First-principles data

Within r2SCAN with HSE06 band edges, the point defect v_Sr in ordered Sr0.8Ca0.2O in I4/m (in the growth limit that most favours this defect) is found to have a formation energy with Fermi level at valence band top (charge +2) of 3.19 eV, a formation energy with Fermi level at valence band top (charge -1) of 4.04 eV and a formation energy with Fermi level at valence band top (charge -2) of 5.33 eV.